Computed values

r²SCAN+rVV10 gives HfSnPt2Te8 (C2/m) a ⟨d⟩ from the Te site to its 3 NNs of 2.817 Å.

r²SCAN+rVV10 gives WNbTe₄ (Cm) a ⟨d⟩ from the Te site to its 3 NNs of 2.765 Å.

r²SCAN+rVV10 gives PtZrHfTe₆ (Cm) a ⟨d⟩ from the Te site to its 3 NNs of 2.841 Å.

r²SCAN+D3(BJ) gives SnIrTe₄ (P2/m) a ⟨d⟩ from the Te site to its 3 NNs of 2.814 Å.